Calculated properties

| Formula | Symmetry | Functional | Remark | Theoretical band gap [eV] | observed |
|---|---|---|---|---|---|
| Fe2PtPd2Ni3 | Pmm2 | DFT-LDA | - | 0.00 | - |
| trigonal selenium | - | PBE+D3(BJ) | doubtful: it relaxed to a cell whose proportions differ from the given one's by over 8% | 0.42 | band gap = 1.79 eV (hexagonal (grey, metallic), 300 K) |